First-principles data

DFT (r2SCAN) gives Y_{Sr} (9-fold site) in O10 Sr4 Ti3 (I4/mmm) (25% Y) (remark: doubtful: the result may have an error that comes from the set-up or the analysis) an avg. dopant–NN distance (9 neighbors) of 2.591 Å.

DFT (r2SCAN) predicts that Si_{Ga} in Ca1 Ga2 Mg5 (Immm) (1 in 6) has an avg. dopant–NN distance (9 neighbors) of 2.881 Å and a ΔV/V (per-atom volumes) of -0.749 %.

DFT (r2SCAN) gives C substituting for P (next to 4 Nb, 4 P and 1 Ta) in TaNbSi2P2 (P4mm) (1 in 16) (remark: doubtful: the result may have an error that comes from the set-up or the analysis) an avg. dopant–NN distance (9 neighbors) of 2.742 Å.

DFT (PBEsol) gives vanadium substituting for La in perovskite LaNiO₃ (R-3c) (1 in 8) (remark: doubtful: the result may have an error that comes from the set-up or the analysis) an avg. dopant–NN distance (9 neighbors) of 2.268 Å.